With PBEsol ΔSCF on r²SCAN+rVV10 geometries, we obtain for a surface Zn atom (bonded to 3 O, and to S of the adsorbate; 1.4 Å below the adsorbate-free surface's top heavy atom) beside reacted EtSH (split into C2H5S (on Zn) and H2O (with OH from the slab, with no bond to the surface)) on hydroxylated w-ZnO(10-10), 3.0 OH_t + 3.0 OH_b + 3.0 H2O per nm² (coverage 0.75 per nm²) (remark: its lab check passed, but had no case like this; other products may be lower) a XPS chemical shift of Zn 2p3/2 from the substrate component of 0.09 eV.